{"formula": "bct Sn(101)", "sg": "I4/mmm, No. 139", "case": "10.3 Å slab", "experiment": "bulk Sn (α, Fd-3m): band gap = 0.0 eV (300 K)", "xc": "r²SCAN+SOC", "calculated band gap [eV]": 0.00}